First-principles data

| compound | symmetry | system | lab value | method | result |
|---|---|---|---|---|---|
| Al6NbTi | Cmme, #67 | under 4 GPa pressure | - | r2SCAN | lattice constant a 5.357 Å; lattice constant b 8.485 Å; lattice constant c 10.71 Å; density 4.129 g/cm³; mean distance to the nearest neighbour 2.667 Å; shortest distance from Al to its first shell of neighbours 2.653 Å |
| PdGeSe4 | P2/m, #10 | - | - | r²SCAN+D3(BJ) | lattice constant a 6.255 Å; lattice constant b 3.627 Å; lattice constant c 6.259 Å; density 6.119 g/cm³; mean distance to the nearest neighbour 2.507 Å; β of the conventional cell 108.9 ° |
| Sr2LaWO6 | C2/m | -0.5% biaxial strain in the (001) plane | - | r2SCAN | lattice constant a 10.08 Å; lattice constant b 5.915 Å; lattice constant c 6.035 Å; density 6.590 g/cm³; mean distance to the nearest neighbour 2.130 Å; shortest distance from W to its first shell of neighbours 1.969 Å |
| Al3Co | P63/mmc, #194 | uniaxially strained by +2.25% along [0001] | - | r2SCAN | lattice constant a 4.106 Å; lattice constant c 7.670 Å; density 4.148 g/cm³; mean distance to the nearest neighbour 2.444 Å; shortest distance from Al to its first shell of neighbours 2.371 Å; longest distance from Al to its first shell of neighbours 2.712 Å |
| ordered BaMg0.75Zn0.25 | P4/mmm, #123 | (001) in-plane biaxial strain of +2.4% | - | r2SCAN | lattice constant a 4.352 Å; lattice constant c 17.10 Å; density 3.526 g/cm³; mean distance to the nearest neighbour 3.720 Å; shortest distance from Zn to its first shell of neighbours 3.628 Å; longest distance from Zn to its first shell of neighbours 3.628 Å |
| TiSe (titanium monoselenide) | P63/mmc, #194 | - | a = 3.566, c = 6.233 Å (hexagonal) | PBEsol | lattice constant a 3.358 Å; lattice constant c 6.761 Å; density 6.381 g/cm³; mean distance to the nearest neighbour 2.572 Å |
| Te2Se | R3m | -1.2% biaxial strain in the (0001) plane | - | HSE06+D3 | lattice constant a 3.988 Å; lattice constant c 19.75 Å; density 6.119 g/cm³; mean distance to the nearest neighbour 2.858 Å; shortest distance from Te to its first shell of neighbours 2.804 Å; longest distance from Te to its first shell of neighbours 2.967 Å |
| Y4PtAl3 | Pmm2 | -3% biaxial strain in the (010) plane | - | r2SCAN | lattice constant a 3.773 Å; lattice constant b 4.512 Å; lattice constant c 10.95 Å; density 5.625 g/cm³; mean distance to the nearest neighbour 2.848 Å; shortest distance from Al to its first shell of neighbours 2.722 Å |
| SnPb4Se2Te3 | R3m, #160 | under 1 GPa pressure | - | HSE06 | lattice constant a 4.451 Å; lattice constant c 54.56 Å; density 7.919 g/cm³; mean distance to the nearest neighbour 3.118 Å; shortest distance from Se to its first shell of neighbours 3.060 Å; longest distance from Se to its first shell of neighbours 3.108 Å |
| Zn3PbS2Se2 | Cmm2, #35 | - | - | PBEsol | lattice constant a 7.792 Å; lattice constant b 9.064 Å; lattice constant c 5.247 Å; density 5.606 g/cm³; mean distance to the nearest neighbour 2.416 Å |
| Zn5Au | P-62m, #189 | - | - | r2SCAN | lattice constant a 4.791 Å; lattice constant c 4.391 Å; density 9.969 g/cm³; mean distance to the nearest neighbour 2.710 Å |
| β-GaSe | P63/mmc | +1% uniaxial strain along [0001] | unstrained GaSe (hexagonal, P63/mmc): density 5.03 g/cm³; unstrained GaSe (β, hexagonal, P63/mmc): a = 3.742, c = 15.919 Å | HSE06+D3 | lattice constant a 3.758 Å; lattice constant c 16.55 Å; density 4.880 g/cm³; mean distance to the nearest neighbour 2.454 Å; shortest distance from Ga to its first shell of neighbours 2.451 Å; longest distance from Ga to its first shell of neighbours 2.458 Å |
| InAu2PdCo | P3m1, #156 | uniaxially strained by -1% along [0001] | - | r2SCAN | lattice constant a 4.324 Å; lattice constant c 5.617 Å; density 12.31 g/cm³; mean distance to the nearest neighbour 2.673 Å; shortest distance from Au to its first shell of neighbours 2.591 Å; longest distance from Au to its first shell of neighbours 2.924 Å |
| Pt5Al | Cmmm | - | - | r2SCAN | lattice constant a 3.901 Å; lattice constant b 11.71 Å; lattice constant c 3.923 Å; density 18.58 g/cm³; mean distance to the nearest neighbour 2.713 Å |
| InCoTiHf | P4mm, #99 | uniaxially strained by +1% along [110] | - | PBEsol | lattice constant a 2.988 Å; lattice constant c 7.513 Å; density 9.902 g/cm³; mean distance to the nearest neighbour 2.673 Å; shortest distance from Co to its first shell of neighbours 2.487 Å; longest distance from Co to its first shell of neighbours 2.988 Å |
| Al5NbTi6 | Cmmm, #65 | - | - | r2SCAN | lattice constant a 4.522 Å; lattice constant b 13.63 Å; lattice constant c 6.341 Å; density 4.375 g/cm³; mean distance to the nearest neighbour 2.720 Å; shortest distance from Ti to its first shell of neighbours 2.682 Å |